DFT results

1. Mn3NiSi4 (R3): DFT (r2SCAN) average DOS within approximately ±0.2 eV of the Fermi level 0.500 states/eV per atom, degree of spin polarisation around EF -72.85 %, highest spin magnetic moment among all atomic sites 1.783 Bohr magnetons
2. Na2Ta2Se3S (P3m1), +1% biaxial strain in the (0001) plane: MGGAC calculated minimum direct energy gap 1.204 eV